Task: estimate the HSE result for interstitial-type Cl defect near the boundary of a SiO₂ layer on Si₃N₄ (distance to interface 2 = 2.5 Å, in a-SiO₂, CN(N) = 1 at q = +1, CN(Si) = 1 at q = -1, E_F - E_VBM(a-Si₃N₄) = 0, μ referenced to Cl₂ molecules) (remark: one site in one model; its depth differs with its charge; not checked against measurements).
Answer: formation energy, charge state +1 1.84 eV

Task: estimate the r2SCAN+rVV10 result for the reaction SiH2Cl* → SiH2* + Cl* (decomposition of an adsorbed fragment; the group's Cl moves to a surface Si atom that is three or more bonds from its site, and its Si atom bonds to a surface Si atom that is two bonds from its site) at the two atoms of one dimer (Si-SiH2Cl and Si-Cl) on otherwise clean Si₀.₅Ge₀.₅(001)-2×1 with its in-plane lattice constant fixed to that of Si (strain −2.0%) (in-plane supercell area 2.36 nm²) (remark: one random arrangement of the alloy; the reference surface relaxed to a lower form).
Answer: R(Cl-Si) in the transition-state geometry, new bond 2.33 Å, TS distance between the two Si atoms that become bonded 3.05 Å, R(Si-Cl) in the transition-state geometry, bond broken 2.46 Å and lower bound on the magnitude of the imaginary frequency at the transition state 163 cm-1

Q: What does DD-PBE0 on HSE06 geometries give for W_{Ga} in zinc-blende GaAs (charge +1, spin 1, about Td symmetry, nucleus: Ga with 4 As at 2.45 to 2.46 Å, 8.01 Å from the atom with the most spin, mean of 12 alike)?
A: The ∫(ρ↑ − ρ↓) dV over the atom's Voronoi cell is 0.002 electrons.

Q: What does r2SCAN with HSE06 band edges + a polaron self-interaction correction give for Zr_{Al} in InAlP₂ in P4̄m2, #115 (remark: such peaks were too low in GaN; this method missed its lab check on levels)?
A: The free-to-bound emission peak (radiative hole capture, initial q = 0) is 1.32 eV.

Task: estimate the DD-r2SCAN + one-dimensional multiphonon theory with HSE06 coupling result for Sn on Hf's site in HfSiO4 in I41/amd (net spin 0 μB at charge 0 and 1 μB at charge -1) (remark: one charge is never the lowest (negative U); such values missed their lab check badly, and real capture can be far faster).
Answer: electron capture cross-section σ_n at 300 K via direct multiphonon emission, defect charge q = 0 before capture 5.5e-17 cm²

Task: estimate the rev-vdW-DF2 result for the band of the C-C stretch of CH3 bonded to C (mixed with the rock of CH3 bonded to C; the 2nd highest in wavenumber of 3 such; one mode per cell) at the reacting site after the step SiH3(NiPr2) → SiH3* + NiPr2* on pristine Mo(110) (1.1 nm² per periodic cell) (remark: not checked against measurements; the product may have lower forms).
Answer: infrared intensity per cell for polarization perpendicular to the surface 0.0 km/mol

Q: What does rev-vdW-DF2 give for the reaction Si3H8* + F* → SiH3SiH2SiH2* + HF* on Si-terminated tetragonal WSi2(112) precovered with 14.5 F per nm² (1.24 nm² cell) (remark: not checked against measurements; the surface itself rearranges; the layer rearranges into a lower form than its reference; the layer rearranges into a higher form than its reference, and a lower one may exist; the layer has a lower arrangement that the search missed; may include a further rebuilding of the surface)?
A: The energy of reaction with all species adsorbed separately is 0.10 eV.

Q: What does HSE give for Sb_{Sn}-Va_{Sn} in tetragonal rutile SnO₂ (charge -2, spin 1/2, about C1 symmetry, nucleus: O with 3 Sn at 2.07 to 2.09 Å, 2.62 Å from the atom with the most spin) (remark: not fully relaxed)?
A: The ¹⁷O isotropic hyperfine coupling constant is -13.1 MHz, the anisotropic ¹⁷O hyperfine coupling constant b (A∥ = a + 2b) is -12.0 MHz, the ¹⁷O quadrupole coupling constant is 5.82 MHz, the electric field gradient asymmetry parameter is 0.08, the ∫(ρ↑ − ρ↓) dV over the atom's Voronoi cell is 0.064 electrons and the N_s↑ − N_s↓ in the atom's PAW sphere is 0.002 electrons.